DFT results

Mg3Y2CuAu (Amm2) by PET-OMat-S (machine-learned potential) → heat of formation -0.34 eV per atom
Sb2SSe2 (R-3m), ultrathin sheet, number of layers: 2 by r2SCAN+D4 → EA 4.85 eV
ordered AlP0.4As0.6 (C2), (1 0 0) surface, t_film = 17.7 Å by r2SCAN+D4 → E_surf 1.80 J/m2
Ga3SeS2 (Cm), ultrathin sheet, 1L by rVV10 → heat of formation -0.62 eV per atom
Sn3Pt2S10 (C2/m), ultrathin sheet, number of layers: 2 by r2SCAN+D3(BJ) → average electron effective mass 0.90 m₀
Ti2TaBi (P4/mmm), (1 1 0) surface, t_film = 12.3 Å by HISS → electron work function 4.28 eV
PdSi3P2 (P1), As_Si defect (site 6 of 6), 1-in-18 replacement by r2SCAN → a-axis length 4.866 angstrom, b lattice parameter 5.563 angstrom, c 8.108 angstrom, mean distance between the dopant and its 4 nearest neighbours 2.377 angstrom, relative change in volume per atom 0.951 %
ordered Ti2Mo0.5W0.5Cr3 (I4/mmm) by vdW-DF-cx (remark: doubtful: it includes the strain energy of another functional's geometry) → ΔH_mix relative to Ti2WCr3 (P4/mmm) and Ti2MoCr3 (P4/mmm) -8.983 meV atom⁻¹